Simulation summary

compound  space group  case  method  remark  result
HBr adsorption on the bare tetragonal-phase SrTiO₃(001) slab, TiO₂ termination  -  intact molecule, surface coverage 0.83 nm^-2  r2SCAN+rVV10  the real surface's reconstruction is left out; at best metastable, as a reacted form is lower in r2SCAN+rVV10  shortest Br_ads–Ti_surf bond distance 2.88 Å; largest change in Br-H bond length on adsorption 0.006 Å
gallium phosphide  F4̄3m  substitutional In on the Ga site at the P core of the Lomer edge dislocation, Burgers vector 1/2⟨110⟩, line along ⟨110⟩, glide plane (001), core structure: 5/7 ring, one defect per 15.4 Å of line  r2SCAN  this method missed its lab check in Si; the crystal between the cell's cores is strongly sheared  dislocation binding energy for a Fermi level 0.34 eV above the valence band maximum, positive if attractive 0.66 eV; dislocation binding energy for a Fermi level 1.14 eV above the valence band maximum, positive if attractive 0.66 eV
clean monoclinic HfO₂(001) surface  -  reacted hexafluoroacetylacetone (enol) (split into C5HF6O2 (on Hf and O) and H (on O)), surface concentration Γ = 0.95 nm⁻²  r2SCAN on r2SCAN+rVV10 geometries  the surface is metastable, as it has a lower form; other products may be lower  change in the vacuum energy level from the adsorbate-free to the adsorbate-covered surface 0.61 eV
bare Co(0001)  -  ordered monolayer of the phosphonic acid C7H9O3P (R-PO(OH)2 → RPO3H* + ½ H2, R = benzyl), 4.76 molecules per nm², 2 per cell  rev-vdW-DF2  -  average number of bonds formed with the substrate 3 per molecule; mean d(O_mol–Co_surf) 2.11 Å
RuO2  P42/mnm  S migration by the interstitial mechanism  r2SCAN  not checked against measurements; run without spin, though r2SCAN would give the crystal moments; a lower path may have been missed  3D migration energy barrier Em without zero-point correction 1.74 eV; Em (3D diffusion, with ZPE) 1.68 eV
α-quartz SiO₂(101̄0) with 7.6 vicinal silanols per nm²  -  etch step (*O)2Si(OH)2 + H2O(g) → (*O)Si(OH)3 + *OH (H2O breaking the Si-O back bond; once the site has reacted with 1 H2O), 1.31 nm² supercell  r2SCAN+rVV10  -  product Si-O bond length (new bond) 1.61 Å; product O-H bond length (new bond) 0.98 Å
Ge(111):H (1 H per topmost Ge)  -  ordered monolayer of the alkene C8H8 (Ge-H* + R-CH=CH2 → Ge-CH2CH2R*, R = phenyl), 4.81 molecules/nm², 2 per cell  rev-vdW-DF2  not checked against measurements  ΔE_rxn per molecule (vs uncoated surface + gas, negative if favourable) -1.41 eV; grafting energy per unit area from the vapour onto the ungrafted surface (negative = favourable) -6.8 eV/nm²
cleavage of the Sc-O bond in Sc(OH)₂(H₂O)-OSi(OH)₃ (a model cluster for Sc silicate) by aqueous HF  -  3 additional explicit water molecules, 1 M etchant, alternative to the lowest pathway found, incoming group binds to the metal first  PBE0-D3(BJ)/SMD//B3LYP-D4  this method missed its lab check; the metal has fewer neighbors than in many solids, so may react far more easily than its film; the metal may hold too few waters; ωB97M-V's barriers on metals are below measured ones; forms with a further bridge, which can be much lower, were left out  Δ‡G at 25 °C (greatest increase from the reactants or any preceding local minimum) 43.2 kJ mol⁻¹
adsorbate-free β-Ga₂O₃(010)  -  reaction NH3 → NH2* + H* (dissociative adsorption), surface cell area 1.37 nm²  r2SCAN+rVV10  this method missed its lab check on barriers  energy barrier measured from the adsorbed state 0.73 eV; ETS − E(separated reactants) -1.28 eV; reverse barrier height Eb,rev 1.27 eV
TiN(111)/o-Hf₀.₅Zr₀.₅O₂/TiN(111) heterostructure with extra O at an areal density of 5.6 nm⁻²  -  N atom (bonded to 3 Ti at 1.93 to 2.00 Å and 1 Hf at 2.08 Å; 2.3 Å from the defect's centre; 0.7 Å outside the electrode's outer plane that the polarization points towards) at interstitial F (1.6 Å into the electrode from the electrode's outer plane that the polarization points towards) in a stack  r2SCAN ΔSCF  atoms' shifts narrowly missed their lab check; one small model of the interface; the oxide has a head-to-head domain wall; includes a wider rearrangement of the stack; atoms move off their sites; the defect has rebonded away from its first site  change in the same atom's N 1s binding energy on introducing the defect -1.62 eV
Se atom replacing the N of an N dangling bond backed by two Si, near the Si₃N₄ interface on polar Al₀.₂₅Ga₀.₇₅N faces  -  within amorphous Si₃N₄, 3.3 Å from interface 1 (Al₀.₂₅Ga₀.₇₅N (0001), metal face, against Si₃N₄)  HISS  one site in one model; a metastable level in HSE06; involves a charge at which the stack's own anions bond to each other; the carrier is trapped on other atoms nearby; the same calculation in HSE06 missed its lab check  +2/+1 CTL relative to the Al₀.₂₅Ga₀.₇₅N VBM 1.41 eV; +2/0 CTL relative to the Al₀.₂₅Ga₀.₇₅N VBM 1.28 eV
the reaction N2H4* + Cl* → NH2NH* + HCl* on Mo(110) precovered with 5.3 Cl per nm²  -  1.12 nm² cell  optB88-vdW//rev-vdW-DF2  not checked against measurements; the layer rearranges into a higher form than its reference, and a lower one may exist; an adsorbed state may be short-lived  ΔE_rxn (species adsorbed separately) 0.97 eV
(0001) face of 4H-SiC fully covered with OH, one on each surface Si atom  -  ordered monolayer of the silanetriol C11H26O4Si (O-H* + R-Si(OH)3 → O-Si(OH)2R* + H2O, R = 11-hydroxyundecyl), 3.49 molecules/nm², 2 per cell  r2SCAN+rVV10 on rev-vdW-DF2 geometries  not checked against measurements; on the hexagonally stacked one of this polytype's two terraces; the silanes aren't cross-linked  ΔE_rxn per molecule (vs uncoated surface + gas, negative if favourable) -1.36 eV
the aqueous cleavage of the Ge-Si bond of GeH2F-SiH3 (a cluster model of SiGe) by water  -  3 further explicit waters, in pure water, direct path with no adduct  r2SCAN-D4/SMD//B3LYP-D4  this method missed its lab check; ωB97M-V's barriers for Ge and SiGe are far above those from measured etch rates  Δ‡G at 25 °C (greatest increase from the reactants or any preceding local minimum) 153.2 kJ mol⁻¹; log10(k_Eyring/s⁻¹) per bond at 25 °C in pure water -14.0
second intermediate on the aqueous F⁻ pathway for breaking the Si-N bond of the SiF₃-NHCH₃ cluster representing SiCN  -  3 further explicit waters, etchant at 1 mol/L, associative path; at this point: adduct  ωB97M-V/SMD//B3LYP-D4  -  Si-N Wiberg bond order (bond to the leaving group) 0.60; q_IAO(central Si) 1.94 e; IAO partial charge of the leaving nitrogen atom -0.82 e; WBI(Si–O, new bond) 0.35
first transition state in the aqueous cleavage of the Hf-N bond of HfF3-NHHf(OH)3 (a cluster model of the oxidised surface of a nitride of Hf) by H2O2 (keeping its O-O bond)  -  3 further explicit waters, etchant at 1 mol/L, a path on which the metal first binds the new group; at this point: Hf-O forms  B3LYP-D4/C-PCM  -  Hf–N distance to the leaving group 2.217 Å; imaginary frequency (absolute value) 74 cm⁻¹; internuclear distance of the nascent Hf–O bond 3.095 Å; angle between the incoming and leaving groups at the reaction center 70 deg
AlAs (F-43m) with Zn on 6.25% of the Al sites (1.4×10²¹ cm⁻³)  -  periodic array of neutral dopants, at the undoped r2SCAN lattice  r2SCAN  not checked against measurements  change in the Fermi level's distance below the VBM on including SOC (rigid bands of the undoped host holding as many holes) 0.087 eV
diamond cubic Si  Fd-3m  Te on Si's site next to interstitial F, charge 0, spin 1/2, about C3v symmetry, nucleus: F with 1 Si at 1.72 Å, part of the defect, 6.02 Å from the atom with the most spin  DD-PBE0 on HSE06 geometries  the cell is far too small for this state; sensitive to the k-mesh  ¹⁹F isotropic hfc constant 27.5 MHz; ¹⁹F dipolar hyperfine coupling T (A∥ = A_iso + 2T) 1.76 MHz; integrated spin magnetization in the atom's Voronoi volume 0.002 electrons
HZO  P2₁  Ag substitutional on Hf (Ag_Hf), ordered phase of the alloy  G0W0@r2SCAN + r2SCAN relaxation energies  less sure for a partly filled d or f shell; the host's gap may be too narrow; a doubtful quasiparticle; not converged with the cell's size; not checked against measurements  charge-state transition level (+/0) referenced to the VBM 0.65 eV
rutile GeO2 (P42/mnm) with Cl on 1.04% of the O sites (7.5×10²⁰ cm⁻³)  -  periodic array of neutral dopants, at the undoped r2SCAN lattice, no spin-orbit coupling  TASK on r2SCAN geometries  not checked against measurements  free electrons per dopant 1
diffusion of the interstitial H in bulk CoSi2  -  -  RPBE  the same calculation in r2SCAN missed its lab check  migration energy barrier 0.21 eV
SiMe4 adsorbed on bare β-Si3N4(0001)  -  coverage 0.67 per nm², intact  r2SCAN+rVV10  the surface is metastable, as it has a lower form; at best metastable, as a reacted form is lower in r2SCAN+rVV10  substrate deformation energy E_def,sub 0.43 eV; E_def(adsorbate) 0.80 eV; interaction energy between the deformed adsorbate and the deformed surface -2.42 eV; non-local van der Waals contribution to the adsorption energy -0.38 eV
palladium silicide  P6̄2m  freestanding nanowire (growth direction [21̄1̄0], diameter 0.96 nm), 33 atoms per unit cell, composition Pd₂₂Si₁₁  r2SCAN  partly reconstructed from the ideal cut  density of states at the Fermi level 0.758 states/(eV atom)
amorphous InGaZnO_x (In/Ga/Zn molar ratio 1/1/2)  -  Ga atom (bonded to 4 O; 3.52 Å from the defect) at interstitial H (charge -1; as H on metal; nearest metals Zn at 1.8 Å, Zn at 1.8 Å, Zn at 2.5 Å, Zn at 2.7 Å and In at 3.0 Å)  r2SCAN  such values missed their lab check; a learned potential made the glass; usually not the lowest form at this charge  ⁷¹Ga C_Q -11.5 MHz; asymmetry ηQ of the quadrupole coupling tensor 0.81